Simulation summary

formula	space group	case	method	result
AgAuO2	P2_1/c	temperature: 300	PET-MAD, anharmonic (SCPH), on a structure that the potential relaxed and DFT didn't	lowest static phonon frequency in the supercell at 300 K (SCPH, machine-learned potential) 22 cm-1; static ω of the softest cell-doubling phonon (T = 300 K, SCPH, ML potential) 22 cm-1; static-limit frequency of the softest q = 0 optical phonon (if polar) at 300 K from SCPH with a machine-learned force field 36 cm-1; σ^A(300 K) from SCPH using an ML potential 0.22; vibrational free energy F_vib at T = 300 K (SCPH, ML potential) 2.7 meV/atom; dynamical stabilization temperature (SCPH, machine-learned potential) 0.0 K
CdLiSb	P6_3mc	temperature: 300	PET-OMAD, anharmonic (SCPH) (on a structure that the potential relaxed and DFT didn't)	lowest static phonon frequency in the supercell at 300 K (SCPH, machine-learned potential) -10 cm-1; static ω of the softest cell-doubling phonon (T = 300 K, SCPH, ML potential) -10 cm-1; σ^A(300 K) from SCPH using an ML potential 0.37; dynamical stabilization temperature (SCPH, machine-learned potential) 580 K
CdF4K2	I4/mmm	temperature: 300	PET-OMAD, anharmonic (SCPH) (on a structure that the potential relaxed and DFT didn't)	lowest static phonon frequency in the supercell at 300 K (SCPH, machine-learned potential) -47 cm-1; static ω of the softest cell-doubling phonon (T = 300 K, SCPH, ML potential) -47 cm-1; static-limit frequency of the softest q = 0 optical phonon (if polar) at 300 K from SCPH with a machine-learned force field 57 cm-1; σ^A(300 K) from SCPH using an ML potential 0.53
HP3Sr2Y2	R-3m	temperature: 300	PET-OMat, anharmonic (SCPH), on a structure that the potential relaxed and DFT didn't	lowest static phonon frequency in the supercell at 300 K (SCPH, machine-learned potential) 19 cm-1; static ω of the softest cell-doubling phonon (T = 300 K, SCPH, ML potential) 19 cm-1; σ^A(300 K) from SCPH using an ML potential 0.22; vibrational free energy F_vib at T = 300 K (SCPH, ML potential) -7.6 meV/atom; dynamical stabilization temperature (SCPH, machine-learned potential) 0.0 K